First-principles data

orthorhombic La2PdCu3 (space group Fmmm) was studied in r2SCAN with the coupling to phonons, where its Sommerfeld coefficient γ in r2SCAN, with any correction for spin-orbit coupling equals 17.56 mJ/(mol K²).

Within r2SCAN+U, triclinic NiNb2O4(SeO3)2 (space group P-1) is found to have a shear modulus of 45 GPa and a Young's modulus of 110 GPa.

Within r2SCAN+rVV10, In2AlAs3 (space group I-4m2) is found to have a density of 5.09 g/cm³, an energy above competing phases of 13 meV/atom and a cohesive energy of 3.47 eV/atom.

Within Eliashberg theory (on r2SCAN's linear response, with PBEsol's spin-orbit correction), Sc4Te4Se (space group C2/m) is found to have a Sommerfeld coefficient γ in r2SCAN, with any correction for spin-orbit coupling of 14.13 mJ/(mol K²), a superconducting temperature by anisotropic Eliashberg theory in r2SCAN, with any correction for spin-orbit coupling of 0.3 K, an electron-phonon coupling λ of 0.38, a superconducting temperature by isotropic Eliashberg theory of 0.2 K, a London penetration depth without defects in r2SCAN, with any correction for spin-orbit coupling of 84 nm and a coherence length without defects in r2SCAN, with any correction for spin-orbit coupling of 2162 nm.

The (010) surface of Sr3Pd3Sn (space group Cmcm) was studied in r2SCAN+rVV10, where its work function equals 2.29 eV.

orthorhombic La2SnO (space group Cmcm) was studied in HSE06, where its volume equals 27.5 Å³/atom.

The (001) surface of NbAu (space group P4/nmm) was studied in r²SCAN, where its work function equals 4.80 eV.

Within r²SCAN, monoclinic Y4TeS5 (space group C2/m) is found to have a volume of 27.7 Å³/atom.

cubic SmTh3N4 (space group Pm-3m) was studied in r²SCAN, where its volume equals 17.0 Å³/atom.

monoclinic Y3As2Te (space group C2/m) was studied in r²SCAN, where its density equals 5.76 g/cm³, its energy above competing phases equals 15 meV/atom, its cohesive energy equals 5.18 eV/atom and its states at Fermi level equals 0.29 per eV per atom.

Within PBEsol, a (331)-oriented surface of cubic bismuth ruthenate (Bi2Ru2O7) (space group Fd-3m) is found to have a surface energy of 1.10 J/m2.

Within HSE06, monoclinic Cu2ZnGeSeS3 (space group Cm) is found to have a calculated least direct gap of 1.46 eV, a density of 4.65 g/cm³ and an energy above competing phases of 11 meV/atom.

orthorhombic Ba2U2O7 (space group Imma) was studied in r2SCAN with the gap of HSE06, with independent particles, where its film's extinction coefficient k at 193 nm equals 0.51 and its film's refractive index n at 193 nm equals 2.65.

Within r²SCAN, tetragonal Ag2SiP2 (space group I-42d) is found to have a rise of the highest Raman-active line for 1% of linear compression of 21.9 cm⁻¹.

A (110)-oriented surface of orthorhombic hafnium oxide (HfO2) (space group Pbcn) was studied in r²SCAN, where its surface energy equals 1.56 J/m2.

Within r2SCAN, at 300 K with vibrations, rhombohedral Sc2Cu17 (space group R-3m) is found to have a volume at 300 K with vibrations by r2SCAN of 13.07 Å³ per atom.